Calculated properties

Crystal & Space group & Case & Method & Remark & Result \\
\hline
chalcopyrite silver gallium telluride & - & Ag vacancy migration, ion charge: 1, path: the easiest & HSE06 on a learned potential's paths & - & migration energy ΔEm 0.59 eV \\
ErIrSi & Pnma & (100) surface, ending in half a plane of Er over Ir & r2SCAN meta-GGA & - & outward relaxation of surface Er atoms relative to the slab center -0.20 Å \\
triclinic Ba4F17La3 & P1 & F interstitial & r2SCAN with HSE06 band edges & - & number of unpaired electrons per defect of charge 0 1; number of unpaired electrons per defect of charge -1 0.00 \\
cubic SnS2 (tin disulfide) & Fd-3m & S vacancy & HSE06 hybrid DFT & further charges may be stable & transition level (+2/0) above Ev 1.61 eV; transition level (+2/0) below Ec 0.46 eV \\
monoclinic BaO9V4 & P2/c & (100)-oriented surface, a half layer of Ba termination above O, from the bulk band edges & r2SCAN+U & - & conduction band minimum below the vacuum level 2.39 eV \\
Bi12GeO20 & I23 & interstitial H, in the growth that favours it most & r2SCAN with HSE06 band edges & - & energy of defect formation with the Fermi level at the gap centre 0.26 eV \\
orthorhombic Mg3Nb2O8 & Cmce & Co dopant on a Mg site, 8e (0.25, 0.13, 0.25) & HSE06 hybrid DFT & - & double acceptor level (-1/-2) above Ev 5.76 eV; double acceptor level (-1/-2) below Ec 0.35 eV \\
monoclinic BLiO3Sr & P21/c & (100)-oriented surface, O termination above Li, from the bulk band edges & HSE06 hybrid DFT & - & conduction band minimum below the vacuum level 0.49 eV \\